compound & space group & case & theory & result & lab value \\
\hline
CsSbSe$_2$ & P2$_1$/c & - & an optimally tuned hybrid (PBE-based) & tuned SR EXX fraction 28.9 %; spread Ω of the Wannier function used in the optimal tuning 2.82 Å² & - \\
ZrCoBC & P4/nmm & - & r²SCAN & E$_{form}$ -0.63 eV per atom & - \\
Ti$_3$PtN & R$\bar{3}$c & (10$\bar{1}$4) surface & r²SCAN & E$_{vac}$ − E$_F$ 2.83 eV & - \\
Cd8Zn3RuTe12 & P1 & - & r²SCAN & shear modulus G 15 GPa; elastic modulus 39 GPa & - \\
Mo$_2$N & P6$_3$/mmc & (10$\bar{1}$1) surface & r²SCAN & E$_{vac}$ − E$_F$ 4.45 eV & Mo2N (phase not stated): work function 5.33 eV \\
ordered MgSe$_{0.75}$S$_{0.25}$ & R3m & P$_\text{i}$ & r²SCAN+rVV10, against HSE06's band edges & position of the defect's donor level below E$_{CBM}$ 2.35 eV; defect acceptor level above the valence band edge 2.35 eV; distance of the deepest charge transition level from the closer band edge 1.34 eV & - \\
Sc$_6$Bi$_5$Te & C2/m & - & GGA-PBEsol & shear modulus G 35 GPa; elastic modulus 90 GPa & - \\
Mg3UN4 & P2/c & - & HSE & calculated min. direct gap 2.88 eV; ρ 6.63 g/cc; decomposition energy ΔE$_d$ (compound minus competing phases) 57 meV/atom & - \\
Zn$_2$GaO$_2$N & Cmc2$_1$ & Co$_\text{i}$ & the study of a defect (r²SCAN, against HSE06's band edges) & defect formation energy at mid-gap under the most favorable growth conditions 3.15 eV; formation energy of the interstitial with the Fermi level at midgap, referenced to the pure element 2.50 eV & - \\
YInTe$_3$ & R3m & - & HSE & calculated min. direct gap 1.03 eV; calculated E$_{gap}$ with SO coupling 0.72 eV & - \\
Ag$_3$TeS & P$\bar{3}$ & - & r²SCAN+rVV10 & net spin moment 0.00 Bohr magnetons per atom & - \\
orthorhombic I & - & - & r²SCAN+rVV10 & E$_{form}$ 0.00 eV per atom & - \\
CdAlAsSe & R3m & - & HSE06+D3 & calculated min. direct gap 2.16 eV; calculated E$_{gap}$ with SO coupling 2.04 eV; ρ 4.98 g/cc; decomposition energy ΔE$_d$ (compound minus competing phases) 13 meV/atom & - \\
AlSbO4 & Cmmm & - & r²SCAN & ρ 5.77 g/cc; decomposition energy ΔE$_d$ (compound minus competing phases) 8 meV/atom; cohesive energy (E$_{coh}$) 5.22 eV per atom & - \\
Ti$_2$VO$_5$ & Cc & - & r²SCAN+U & shear modulus G 84 GPa; elastic modulus 218 GPa & - \\
spinel ZnIn2O4 & Fd-3m & - & r²SCAN & hydrogenic donor binding energy 31.0 meV; hydrogenic donor radius 21.9 Å; static relative permittivity ε$_r$ screening a point charge 10.5 & - \\